Computed values

With HISS, we obtain for In3RuMg2 (space group R-3m) a Debye characteristic temperature from elastic data of 288.6 K. Calculations on ZrCaN2 (space group R-3m) (under 8 GPa) with r2SCAN yield an a-axis lattice constant of 3.270 angstrom, a c of 16.57 angstrom, a ρ_calc of 5.173 g/cm3, a mean NN distance of 2.289 angstrom, a min. N–1NN distance of 2.235 angstrom and a distance from nitrogen to the furthest atom in its first coordination sphere of 2.452 angstrom.